At the DFT (r2SCAN) level, an O atom (bonded to 1 In, 1 Ga and 1 Zn; 2.53 Å from the defect) at an O vacancy (charge +2; the missing O was bonded to 2 In and 1 Ga; nearest metals Ga at 1.7 Å, In at 2.1 Å, In at 2.3 Å, In at 3.2 Å and Ga at 3.3 Å) in a-In–Ga–Zn–O with cation ratio In:Ga:Zn = 3:1:1 (remark: not checked against measurements; a learned potential made the glass; without the cell's charged background, about 0.2 eV higher per unit of positive charge; with the core hole its sign may differ) shows an O 1s XPS binding energy shift (initial-state approximation) referenced to the mean of all O sites in the defect-free film of 0.16 eV and an initial-state ΔBE(O 1s) vs. the same atom without the defect of 0.17 eV.

According to rev-vdW-DF2, Ni(iPr-dad)2 adsorbed on Al-terminated NiAl(100) (iPr-dad: 1,4-diisopropyl-1,4-diazabutadiene) has a d(N_ads–Al_surf), shortest of 1.97 angstrom, a d(C_ads–Al_surf), shortest of 2.07 angstrom, a longest carbon-carbon bond length in the adsorbate of 1.56 angstrom, a C-H bond length of the adsorbed species of 1.14 angstrom, a longest Ni–N bond in the adsorbed species of 2.05 angstrom and a longest C–N bond in the adsorbed species of 1.51 angstrom.